## triclinic CH<sub>8</sub>N<sub>4</sub>O<sub>4</sub>S (P-1), at 1 GPa
HSE06+D3(BJ) results
electron effective mass: 4.62 m₀